r²SCAN+D3(BJ)-ATM run on Sr2Ag6Sn (P-3m1), (11-20) surface, 11.9 Å film (remark: doubtful: it includes the strain energy of another functional's geometry) finished: γ_surf = 0.90 J m⁻²
HSE run on LaY3O6 (#8) finished: computed VBM–CBM gap = 5.51 eV